Formula & Symmetry & Functional & Average nearest-neighbor distance at the 4-coordinate Hg site [Å] \\
\hline
Hg5S3Se2 & Cm & DFT (r2SCAN) & 2.616 \\
Hg5ZnS2Te4 & Cm & DFT (r2SCAN) & 2.754 \\